PBEsol+D3(BJ) run on Cu2Al3 (P-3m1), (10-11) surface, 8.8 Å film finished: density of states within about 0.2 eV of the Fermi level = 0.381 states/eV per atom
PW91 run on SnMn₃ (No. 194), (0001) face, 8.5 Å film finished: density of states within about 0.2 eV of the Fermi level = 0.986 states/eV per atom, spin polarisation near the Fermi level = -5.26 %, largest spin moment on one atom = 2.975 μB
r²SCAN run on PdNiSi₂ (No. 4) finished: density of states within about 0.2 eV of the Fermi level = 0.268 states/eV per atom
LDA run on Sn, (110) film, about 12 Å thick, with Ge for the outermost Sn finished: density of states within about 0.2 eV of the Fermi level = 0.700 states/eV per atom